AlAuS2 (C2) by DFT (LDA) → average volume per atom 20 A^3/atom
CuAgCoBr4 (I-4) by PBE0 → calculated band-gap energy 3.8 eV
Al2GaP2As (Imm2) by rSCAN → average volume per atom 21 A^3/atom
I-Cu2WS4 (I-42m) by r2SCAN+rVV10 → formation energy -0.6 eV atom⁻¹
YCaC4 (Cmmm), +1% uniaxial strain along [001] by DFT-HSE06 → frequency of the lowest Γ-point optical mode (negative values denote imaginary frequencies) 99.29 cm^-1
C15 V2Ta (Fd-3m), -3% uniaxial strain along [110], other dimensions held by HISS → calculated band-gap energy 0.0 eV [experimental value: unstrained V2Ta (C-15, Fd-3m): band gap 0 eV (a metal, no gap)]
Ta3Ru (Fm-3m) by DFT-r2SCAN → average volume per atom 17 A^3/atom
V4IBr7 (P3m1) by rVV10 (remark: not the ground state) → electron band mass 1.07 m₀
AlInZnTe4 (I-4) by HISS+SOC (remark: without LO-TO splitting) → highest Γ-point phonon frequency 324 cm^-1
Ca3Ga3Ge2SbO14 (P321), on the lattice of Sr3Ga3Ge2SbO14 by DFT-r2SCAN (remark: without LO-TO splitting) → highest Γ-point phonon frequency 801 cm^-1
GaCl2I (C2/m) by optPBE-vdW → frequency of the lowest Γ-point optical mode (negative values denote imaginary frequencies) 26.24 cm^-1
Ti3NbSi4 (Pm) by SevenNet-l3i5 (machine-learned potential) (remark: without LO-TO splitting) → highest Γ-point phonon frequency 442 cm^-1